DFT results

At the r2SCAN level, rhombohedral Al$_{4}$PtRu$_{3}$ (R-3m, rhombohedral) shows an a-axis lattice constant of 4.227 Å, a cell length c of 20.74 Å, a calculated density of 9.408 g/cm³, a nearest-neighbor distance averaged over all atoms of 2.554 Å and a shortest interatomic distance of 2.527 Å.

According to r2SCAN, Au-site Cu in tetragonal AuSr$_{2}$ (I4/mcm, tetragonal) (on 1 of 8 sublattice sites) has an a-axis lattice constant of 7.656 Å, a cell length c of 7.337 Å, an average distance from the dopant site to its 10 nearest neighbors of 3.396 Å and a change in cell volume per atom of -0.131 %.

At the r2SCAN level, In-site Al in D019 InTi$_{3}$ (on 1 of 6 sublattice sites) shows an a-axis lattice constant of 5.874 Å, a cell length c of 4.751 Å, an average distance from the dopant site to its 12 nearest neighbors of 2.880 Å and a change in cell volume per atom of -1.318 %.

At the r2SCAN level, Sn-site In in tetragonal SnHgCuAgS$_{4}$ (I-4, tetragonal) (on 1 of 4 sublattice sites) shows an a-axis lattice constant of 5.721 Å, a cell length c of 11.20 Å, an average distance from the dopant site to its 4 nearest neighbors of 2.475 Å and a change in cell volume per atom of -0.083 %.

At the r2SCAN level, Ta-site Zn in trigonal TaB$_{2}$ (P-3m1, trigonal) (on 1 of 18 sublattice sites) shows an a-axis lattice constant of 3.079 Å, a cell length c of 3.330 Å, an average distance from the dopant site to its 12 nearest neighbors of 2.427 Å and a change in cell volume per atom of -0.034 %.

At the r²SCAN+rVV10 level, Se-site S (site 3 of 4) in monoclinic TaZr$_{2}$HfSe$_{8}$ (P2/m, monoclinic) (on 1 of 16 sublattice sites) shows an a-axis lattice constant of 6.401 Å, a lattice parameter b of 3.686 Å, a cell length c of 12.38 Å, an average distance from the dopant site to its 3 nearest neighbors of 2.513 Å and a change in cell volume per atom of -0.589 %.

At the r2SCAN level, Al3PAsSb (P3m1) shows an a-axis lattice constant of 4.081 Å and a cell length c of 20.07 Å.

At the r²SCAN+D3(BJ) level, trigonal Pt$_{4}$SnSe$_{10}$ (P-3m1, trigonal) shows an a-axis lattice constant of 3.746 Å and a cell length c of 27.19 Å.

According to r2SCAN, Sc-site Y in tetragonal Pd$_{8}$Sc$_{2}$Te (P4/mmm, tetragonal) (on 1 of 6 sublattice sites) has an a-axis lattice constant of 4.046 Å, a cell length c of 11.36 Å, an average distance from the dopant site to its 12 nearest neighbors of 2.872 Å and a change in cell volume per atom of 1.133 %.

According to r2SCAN, TiPd2 (I4/mmm) has an a-axis lattice constant of 3.242 Å and a cell length c of 8.688 Å. In experiments on it, a = 3.24, c = 8.48 Å (MoSi2 type).

According to r2SCAN, Se-site Cl (site 1 of 2) in triclinic SnLa$_{6}$P$_{2}$Se$_{3}$ (P-1, triclinic) (on 1 of 9 sublattice sites) has an a-axis lattice constant of 4.370 Å, a lattice parameter b of 8.739 Å, a cell length c of 9.783 Å, an average distance from the dopant site to its 6 nearest neighbors of 3.136 Å and a change in cell volume per atom of -0.408 %.

According to r2SCAN, monoclinic LaAcCs$_{2}$S$_{4}$ (P2/m, monoclinic) has an a-axis lattice constant of 7.633 Å, a lattice parameter b of 4.406 Å and a cell length c of 8.493 Å.

At the r2SCAN level, MgAgCu2 (I4/mmm) shows an a-axis lattice constant of 3.867 Å, a cell length c of 7.733 Å, a calculated density of 7.445 g/cm³, a nearest-neighbor distance averaged over all atoms of 2.734 Å and a shortest interatomic distance of 2.734 Å.

At the r2SCAN level, trigonal In$_{2}$RhMg$_{6}$ (P31m, trigonal) shows an a-axis lattice constant of 8.120 Å and a cell length c of 3.262 Å.

According to r2SCAN, W-site Pt in monoclinic WAs$_{2}$ (C2/m, monoclinic) (5% Pt doping) has an a-axis lattice constant of 9.087 Å, a lattice parameter b of 3.376 Å, a cell length c of 7.693 Å, an average distance from the dopant site to its 11 nearest neighbors of 2.919 Å and a change in cell volume per atom of 0.679 %.

At the r2SCAN level, Ni-site Pt (site 1 of 2) in δ-Ni$_{2}$Si (on 1 of 16 sublattice sites) shows an a-axis lattice constant of 5.046 Å, a lattice parameter b of 3.719 Å, a cell length c of 7.014 Å, an average distance from the dopant site to its 13 nearest neighbors of 2.605 Å and a change in cell volume per atom of 2.809 %.

According to r2SCAN, monoclinic InLa$_{3}$O$_{3}$ (C2/m, monoclinic) has an a-axis lattice constant of 14.90 Å, a lattice parameter b of 4.026 Å and a cell length c of 12.61 Å.

According to r2SCAN, Si-site Mg in β-SiC (on 1 of 27 sublattice sites) has an a-axis lattice constant of 4.375 Å, an average distance from the dopant site to its 4 nearest neighbors of 2.098 Å and a change in cell volume per atom of 1.296 %.

At the r2SCAN level, Ti2V2W3 (R-3m) shows an a-axis lattice constant of 4.429 Å, a cell length c of 18.82 Å, a calculated density of 11.67 g/cm³, a nearest-neighbor distance averaged over all atoms of 2.631 Å and a shortest interatomic distance of 2.597 Å.

At the r2SCAN level, tetragonal Al$_{6}$Cu$_{3}$Ni$_{2}$Pt (P4mm, tetragonal) shows an a-axis lattice constant of 2.927 Å and a cell length c of 17.86 Å.

According to r2SCAN, triclinic Sc$_{3}$MgN (P1, triclinic) has an a-axis lattice constant of 3.216 Å, a lattice parameter b of 5.595 Å and a cell length c of 10.72 Å.

At the r2SCAN level, monoclinic Ta$_{2}$Hf$_{3}$C$_{5}$ (C2/m, monoclinic) shows an a-axis lattice constant of 5.583 Å, a lattice parameter b of 3.224 Å and a cell length c of 13.32 Å.

According to HSE06, tetragonal VNa$_{2}$KO$_{4}$ (I-42m, tetragonal) has an a-axis lattice constant of 5.718 Å, a cell length c of 7.458 Å, a calculated density of 2.724 g/cm³, a nearest-neighbor distance averaged over all atoms of 1.991 Å and a shortest interatomic distance of 1.705 Å.

At the r2SCAN level, Hf-site Nb in a sheet of HfS$_{2}$ (on 1 of 16 sublattice sites) shows an a-axis lattice constant of 3.638 Å, a thickness between the outermost atoms of 2.875 Å, an average distance from the dopant site to its 6 nearest neighbors of 2.510 Å and a ΔA$_{atom}$/A$_{atom}$ of -0.631 %.

At the PBEsol level, cubic Mn$_{2}$TiSb (Fm-3m, cubic) shows an a-axis lattice constant of 5.995 Å, a calculated density of 8.617 g/cm³, a nearest-neighbor distance averaged over all atoms of 2.596 Å and a shortest interatomic distance of 2.596 Å.

According to PBEsol, Sr-site Ce in cubic perovskite SrSiO$_{3}$ (on 1 of 8 sublattice sites) has an a-axis lattice constant of 3.680 Å, an average distance from the dopant site to its 12 nearest neighbors of 2.578 Å and a change in cell volume per atom of 2.291 %.

At the r2SCAN level, rhombohedral Cu$_{4}$Ag$_{3}$ (R3, rhombohedral) shows an a-axis lattice constant of 7.158 Å and a cell length c of 6.648 Å.

According to r2SCAN, As substituting for Se (site 4 of 8) in Cd4HgZn3Se8 (P3m1) (1 in 24) has an a-axis lattice constant of 4.190 Å, a cell length c of 27.93 Å, an average distance from the dopant site to its 4 nearest neighbors of 2.530 Å and a change in cell volume per atom of -0.149 %.

At the r2SCAN level, monoclinic ordered Hf$_{0.2}$Ti$_{0.8}$C (C2/m, monoclinic) shows an a-axis lattice constant of 10.31 Å, a lattice parameter b of 3.112 Å, a cell length c of 7.617 Å, a calculated density of 6.714 g/cm³, a nearest-neighbor distance averaged over all atoms of 2.157 Å and a conventional unit cell angle β of 119.5 degrees.

At the HSE06 level, O-site S (site 3 of 7) in monoclinic ordered Ge$_{0.2}$Si$_{0.8}$O$_{2}$ (Cm, monoclinic) (on 1 of 20 sublattice sites) shows an a-axis lattice constant of 14.66 Å, a lattice parameter b of 7.270 Å, a cell length c of 7.301 Å, an average distance from the dopant site to its 2 nearest neighbors of 2.123 Å and a change in cell volume per atom of 3.934 %.

At the r2SCAN level, Zn-site Sn (4-fold site) in hexagonal Mo$_{3}$Zn$_{2}$O$_{8}$ (P6$_{3}$mc, hexagonal) (on 1 of 4 sublattice sites) (remark: doubtful: this method may have relaxed the cell to another structure than the given one) shows an a-axis lattice constant of 5.769 Å, a cell length c of 10.57 Å, an average distance from the dopant site to its 4 nearest neighbors of 1.940 Å and a change in cell volume per atom of 2.371 %.

At the r2SCAN level, Se-site P in hexagonal ordered YTe$_{0.5}$Se$_{0.5}$ (P6$_{3}$/mmc, hexagonal) (on 1 of 8 sublattice sites) shows an a-axis lattice constant of 4.142 Å, a cell length c of 14.22 Å, an average distance from the dopant site to its 6 nearest neighbors of 2.740 Å and a change in cell volume per atom of -0.229 %.